BiFe2Cl8 (C2/m)
functional: r2SCAN+U+rVV10
unsigned on-site spin magnetic moment (Fe, w/ SOC): 3.65 μB